DFT results

Crystal & Space group & Functional & Density [g/cm³] & Mean distance to the nearest neighbour [Å] & Lattice constant a [Å] & Lattice constant c [Å] & Mean distance from Si to its 4 nearest neighbours [Å] & Mean distance from Ge to its 4 nearest neighbours [Å] \\
\hline
Mg4SiGeO8 & P3m1 & r²SCAN & 3.630 & 1.802 & 5.955 & 4.856 & 1.648 & 1.769 \\